Calculated properties

C1 Nb2 Se2 (P-3m1, No. 164); vdW-DF3-opt2; cell volume per atom: 17.1 Å³ per atom
LiNi2Sn2 intermetallic (P-6m2, No. 187); r2SCAN meta-GGA; electrical resistivity of a square nanowire 8 nm wide at 300 K (r2SCAN): 17.2 micro-ohm cm